Simulation summary

compound  case  functional  remark  E$_t$ − E$_v$ (0/-2), 4H-SiC [eV]  0/-2 transition level below the CBM of 4H-SiC [eV]  trap energy E$_T$ − E$_V$ for the 0/-2 transition, with respect to the a-SiO$_2$ valence band [eV]  thermodynamic transition level (0/-2), energy below the conduction band minimum of amorphous SiO$_2$ [eV]
substitutional C on the Si site near the interface of SiO$_2$ on the polar faces of 4H-SiC, model 3  within the 4H-SiC layer, 1.6 Å from its C-polar (000-1) face adjoining SiO$_2$ at interface 2, site bonded to 4 C  HSE06 hybrid DFT  one site in one model; one charge is only metastable; includes a wider rearrangement of the stack; this method missed its lab check  3.36  -0.23  6.02  1.45